crystal, method, remark, phonon-limited resistivity at 373 K (along a) [μΩ cm], phonon-limited resistivity at 373 K (along c) [μΩ cm], phonon-limited resistivity at 373 K (averaged over directions) [μΩ cm]
L10 PtCd, RPBE + Boltzmann transport, the same calculation in r2SCAN missed its lab check, 7.04, 4.05, 5.65